DFT results

1. Mg2HgTe3 in Cc: QSGW least direct gap by QSGW 2.84 eV
2. ZnAlPSe in R3m: HSEsol theoretical band gap 2.79 eV
3. Ni4Ta2O9 in P-3c1: Boltzmann equation in r²SCAN+U share of the lattice thermal conductivity that is tunnelling between modes at 300 K by the Boltzmann equation in r2SCAN+U 5.43 %, mean width of the phonons, as a share of their frequency, at 300 K by the Boltzmann equation in r2SCAN+U 2.10 %
4. Ta5Ga3 in I4/mcm, (001) surface: r2SCAN meta-GGA surface energy 2.38 J/m2
5. HgZnGe2As4 in I-4: HSE06+D3 net magnetic moment 0.00 μB/atom
6. ScZr4N4 in I4/m, (110) surface: r2SCAN meta-GGA surface energy 2.13 J/m2
7. MgMnFeTaO6 in R3: r²SCAN+U with the gap of HSE06, with independent particles film's extinction coefficient k at 365 nm 0.42, film's refractive index n at 365 nm 2.09
8. TiNi6Cu in P4/mmm: r2SCAN meta-GGA largest atomic moment 0.40 μB, magnetisation 0.25 T, size of the spin polarisation at Fermi level 61 %, lead of parallel spins over the best other order 22 meV per magnetic atom
9. V6O13 (hexavanadium tridecaoxide) in Fmmm: r2SCAN meta-GGA width of the hyperbolic range of photon energy 0.45 eV, chroma C* 18, lightness L* 49, redness a* 18, yellowness b* -2, least plasma energy over polarisations 0.03 eV
10. CaLa2Se4 in Fd-3m: r²SCAN+rVV10 bulk modulus 47 GPa
11. LaGaSe2 in Pm: r²SCAN's bands fitted to HSE06's (with spin-orbit coupling) band gap of the bands used, in HSE06 with spin-orbit coupling 0.96 eV
12. Ta7W in R-3m, (11-23)-oriented surface: r²SCAN+rVV10 surface energy 3.19 J/m2
13. MgHfPd in P4/nmm, compare: mixture: RPBE against the same mixture relaxed again energy in RPBE above the mixture of its competing phases -10 meV per atom
14. Pm3Er in P63/mmc: DFT (PBEsol) (remark: 4f moments left out) net magnetic moment 0.00 μB/atom
15. Fe5Sn in Cmmm: r²SCAN+rVV10 largest atomic moment 2.85 μB, magnetisation 1.96 T, size of the spin polarisation at Fermi level 42 %, lead of parallel spins over the best other order 102 meV per magnetic atom
16. wurtzite cadmium(II) oxide: HSE06, harmonic mean frequency of O's phonons by HSE06 391 cm⁻¹